DFT results

HSE06 on r2SCAN geometries run on low-density a-InGaZnO4 model with ρ = 4.75 g·cm⁻³, Zn atom (bonded to 4 O; 3.73 Å from the defect) at an O vacancy holding one H (charge +1; as H on metal; the missing O was bonded to 1 In, 1 Ga and 1 Zn; nearest metals Zn at 1.8 Å, Ga at 2.2 Å, In at 2.2 Å, Ga at 3.2 Å and Zn at 3.7 Å) (remark: such values missed their lab check; a learned potential made the glass) finished: ⁶⁷Zn quadrupole coupling constant (C_Q) = -18.5 MHz